Computed values

compound & symmetry & case & theory & remark & surface energy σ [J/m2] \\
\hline
CaScSe₂ (calcium scandium selenide) & P4/mmm & (110)-oriented surface, 14.0 Å film & r2SCAN+rVV10 & doubtful: it includes the strain energy of another functional's geometry & 0.57 \\
BeCdSe₂ (beryllium cadmium selenide) & Pna2₁ & (100)-oriented surface, 13.5 Å film & r2SCAN meta-GGA & - & 0.38 \\
Au₃In₃Sb (gold indium antimonide) & R3̄ & (0001)-oriented surface, 11.2 Å film & MACE-MPA-0 (machine-learned potential) & - & 0.35 \\
SrZnF4 & I41/a & (001) surface, 5.8 Å film & GGA-PBEsol & - & 0.45 \\
Al₂Ga₃N₂Sb₃ & Cm & (010)-oriented surface, 3.8 Å film & r2SCAN meta-GGA & - & 0.09 \\
In2AlPAs2 & I-4m2 & (100) surface, 6.2 Å film & HSE06 hybrid DFT & - & 0.72 \\
C₂PSnTi₄ & P6̄m2 & (112̄0)-oriented surface, 7.9 Å film & DFT-LDA & doubtful: it includes the strain energy of another functional's geometry & 2.54 \\
intermetallic Rh₂Pt₃ & I4/mmm & (110)-oriented surface, 5.8 Å film & r2SCAN+SOC & doubtful: it includes the strain energy of another functional's geometry & 2.25 \\
BeCd4SSe4 & R3m & (11-20) surface, 4.1 Å film & PET-OMAD-S+D3(BJ) (machine-learned potential) & - & 0.47 \\
C₂PSiZr₄ & P6̄m2 & (112̄0)-oriented surface, 6.7 Å film & r2SCAN meta-GGA & - & 2.00 \\
Ti₃Ta₂C₄ (titanium tantalum carbide) & C2/m & (001)-oriented surface, 19.6 Å film & GGA-PBEsol & - & 2.85 \\
intermetallic Ti₅Ru & P6₃/mmc & (101̄0)-oriented surface, 14.1 Å film & r2SCAN+SOC & doubtful: it includes the strain energy of another functional's geometry & 1.75 \\
intermetallic Pd₆AuZn₂ & Fmmm & (010)-oriented surface, 10.9 Å film & MACE-MPA-0 (machine-learned potential) & - & 1.46 \\
intermetallic Y₅RhPd₄ & P4/mmm & (101)-oriented surface, 10.1 Å film & GGA-PBEsol & - & 1.53 \\
Ir₃B₂ (iridium boride) & Fdd2 & (010)-oriented surface, 12.0 Å film & DFT-LDA & doubtful: it includes the strain energy of another functional's geometry & 3.14 \\
Co3Ni2Ag & P-6m2 & (11-20) surface, 5.1 Å film & r2SCAN meta-GGA & - & 1.90 \\
intermetallic Y₂ZrZn₃ & P3̄m1 & (101̄0)-oriented surface, 12.6 Å film & r2SCAN meta-GGA & - & 1.36 \\
Sr₂PtH₆ (strontium platinum hydride) & Cmce & (110)-oriented surface, 7.7 Å film & GGA-PBEsol & - & 0.68 \\
intermetallic Co₃Ga₄ & R3̄m & (0001)-oriented surface, 12.8 Å film & DFT-LDA & doubtful: it includes the strain energy of another functional's geometry & 1.65 \\
Sr2GaSbP & P21/m & (010) surface, 4.4 Å film & GGA-PBEsol & - & 0.68 \\
ordered In₀.₅Ga₀.₅As₀.₂₅Sb₀.₇₅ & P3m1 & (112̄0)-oriented surface, 11.0 Å film & MACE-MPA-0 (machine-learned potential) & - & 0.31 \\
intermetallic HfIr₈ & I4/mmm & (110)-oriented surface, 11.6 Å film & HSE06 hybrid DFT & doubtful: it includes the strain energy of another functional's geometry & 3.13 \\
intermetallic Zr₂ZnIn & I4/mmm & (100)-oriented surface, 10.8 Å film & GGA-PBEsol & - & 1.59 \\
Hf2PSe & R3m & (11-20) surface, 7.2 Å film & vdW-DF3-opt2 & doubtful: it includes the strain energy of another functional's geometry & 1.52 \\